Calculated properties

Formula & Case & Theory & Remark & Quadrupole coupling C_Q of ⁶⁷Zn [MHz] & Field-gradient asymmetry η \\
\hline
amorphous Ga-Zn-O with Ga:Zn = 1:1 & Zn atom (with a share of the trapped electrons; neighbours O at 1.92, 1.96 and 2.11 Å; nearest metal Ga at 2.42 Å; 2.41 Å from the defect) at interstitial H (charge -1; as a hydroxyl; nearest metals Zn at 2.4 Å, Zn at 2.5 Å, Ga at 2.6 Å, Ga at 2.7 Å and Zn at 2.7 Å) & HSE06 on r2SCAN geometries & such values missed their lab check; a learned potential made the glass; metals trap two of the electrons; includes a lasting rearrangement of the glass & -23.3 & 0.59 \\